crystal, symmetry, case, functional, result
HfAu2In, Fm-3m, "Zn substituting for In, 1 in 8", DFT-PBEsol, density of states within about 0.4 eV of the Fermi level 0.285 states/eV per atom
MgPbSnSe3, P3m1, "neutral Pb-on-Se antisite (next to 3 Mg and 3 Sn), 54-atom cell", DFT (r2SCAN), mean outward shift of the defect site's first shell of neighbours 0.072 Å; largest shift of a host atom 0.223 Å